Calculated properties

La<sub>2</sub>Pd<sub>4</sub>CuSn<sub>3</sub> in P-4m2 was studied in r²SCAN, where its states at Fermi level with spin-orbit coupling equals 0.57 per eV per atom.

In<sub>2</sub>SnBi in P4/mmm was studied in r²SCAN+rVV10, where its states at Fermi level with spin-orbit coupling equals 0.47 per eV per atom.

Within r²SCAN, LaNi<sub>2</sub>GeSb in P4/nmm is found to have a states at Fermi level with spin-orbit coupling of 0.45 per eV per atom.

La<sub>4</sub>AuAsS<sub>2</sub> in P2/m was studied in r²SCAN+rVV10, where its states at Fermi level with spin-orbit coupling equals 0.69 per eV per atom.

Sr<sub>2</sub>MnPt<sub>3</sub>Sn<sub>4</sub> in P-4m2 was studied in r²SCAN, where its states at Fermi level with spin-orbit coupling equals 0.43 per eV per atom.

Within r²SCAN, Li<sub>2</sub>PaZrS<sub>4</sub> in P2/m is found to have a states at Fermi level with spin-orbit coupling of 0.43 per eV per atom.

Ba<sub>2</sub>AuBi<sub>2</sub> in C2/m was studied in r²SCAN+rVV10, where its states at Fermi level with spin-orbit coupling equals 0.08 per eV per atom.

CaPt6Al12 in R-3m was studied in r²SCAN, where its states at Fermi level with spin-orbit coupling equals 0.16 per eV per atom and its cohesive energy with spin-orbit coupling equals 4.87 eV/atom.